## V4Mo2O13 (No. 12)
r2SCAN+U results
shear modulus μ: 57 GPa
modulus of elasticity in tension: 153 GPa

## TaV3C (No. 12)
DFT (r2SCAN) results
shear modulus μ: 100 GPa
modulus of elasticity in tension: 260 GPa

## Zr3Mn2Ga6 (No. 59)
DFT (r2SCAN) results
shear modulus μ: 73 GPa
modulus of elasticity in tension: 177 GPa

## Ru2Be2Al (No. 139)
DFT (r2SCAN) results
shear modulus μ: 67 GPa
modulus of elasticity in tension: 180 GPa